{"compound": "Au2In3", "space_group": "C2/m", "system": "at 0.5 GPa", "method": "PBEsol", "density of states within about 0.2 eV of the Fermi energy [states/eV per atom]": 0.365}
{"compound": "SnCdS2", "space_group": "P4mm", "system": "on the lattice of SnMgS2", "method": "MS2", "density of states within about 0.2 eV of the Fermi energy [states/eV per atom]": 0.061}
{"compound": "cubic Se (selenium)", "space_group": "#221", "method": "LDA", "density of states within about 0.2 eV of the Fermi energy [states/eV per atom]": 0.481, "mean Fermi speed [10⁵ m/s]": 16.39}
{"compound": "SnSi3C2Ge2", "space_group": "Cmm2", "method": "PBE", "density of states within about 0.2 eV of the Fermi energy [states/eV per atom]": 0.225}
{"compound": "orthorhombic GaAlB2P4", "space_group": "#25", "method": "PBE", "density of states within about 0.2 eV of the Fermi energy [states/eV per atom]": 0.290}
{"compound": "trigonal Mn2HgSeTe2", "space_group": "#156", "system": "at the lattice parameters of Zn2HgSeTe2", "method": "PBEsol", "density of states within about 0.2 eV of the Fermi energy [states/eV per atom]": 0.371, "spin polarization near EF [%]": -44.45, "largest atomic spin magnetic moment [μ_B]": 4.272}
{"compound": "monoclinic AgInCuSn", "space_group": "#6", "system": "pressurized to 1.5 GPa", "method": "PBE", "density of states within about 0.2 eV of the Fermi energy [states/eV per atom]": 0.341}
{"compound": "monoclinic TaMnGe4", "space_group": "#12", "system": "+2.4% [010] uniaxial strain, lateral dimensions fixed", "method": "PBEsol", "density of states within about 0.2 eV of the Fermi energy [states/eV per atom]": 0.403, "spin polarization near EF [%]": 10.92, "largest atomic spin magnetic moment [μ_B]": 1.556, "strain energy [meV per atom]": 5.480, "uniaxial stress (tension positive) [GPa]": 5.068}